First-principles data

We ran HSE06 (VASP, on relaxed structures, arrangements: 3) on Si hopping along Si⁰-Si²⁺-O at a Si(110)/SiO2 interface, model G (entry 40: Si-Si 2.35 Å, Si-O-Si 145°) at -3.0% strain and found that its E_f (relative to the atom in c-Si) is 2.70 eV.